Computed values

PNbO₄ (space group I4₁/a) by SevenNet-0 (machine-learned potential) -> lowest q = 0 optical phonon frequency ν_opt (minus sign if imaginary) 76.42 1/cm
HgZnO₂ (space group C2/c), -4.5% (001) biaxial strain by DFT (r2SCAN) -> lowest q = 0 optical phonon frequency ν_opt (minus sign if imaginary) 43.06 1/cm
Mo₆Ta (space group R3̄m), +1% (0001) biaxial strain by EAM (force field) -> lowest q = 0 optical phonon frequency ν_opt (minus sign if imaginary) 135.0 1/cm
Sn5Ge2Si3 (space group R3m), at 3 GPa by DFT (PBEsol) -> lowest q = 0 optical phonon frequency ν_opt (minus sign if imaginary) 24.11 1/cm
Al₂PdCuHf₂ (space group C2/m) by SevenNet-0 (machine-learned potential) -> lowest q = 0 optical phonon frequency ν_opt (minus sign if imaginary) 50.83 1/cm
BeHgS2 (space group Cm), +1.5% biaxial strain in the (001) plane by DFT (r2SCAN) -> lowest q = 0 optical phonon frequency ν_opt (minus sign if imaginary) 24.01 1/cm, direction-averaged optical dielectric constant 6.676, directionally averaged long-wavelength refractive index 2.584
Sn₃Co₂ (space group P3̄m1) by SevenNet-l3i5 (machine-learned potential) -> lowest q = 0 optical phonon frequency ν_opt (minus sign if imaginary) 54.25 1/cm
In2GaN3 (space group P3m1) by DFT (r2SCAN) -> lowest q = 0 optical phonon frequency ν_opt (minus sign if imaginary) 71.20 1/cm, mean κ_lat (T = 300 K) 56.45 W/(m K), in-plane (⊥ c) lattice thermal conductivity at 300 K 59.23 W/(m K), lattice thermal conductivity κ_L along c at 300 K 50.90 W/(m K), directionally averaged lattice thermal conductivity at 300 K without isotope scattering 57.70 W/(m K)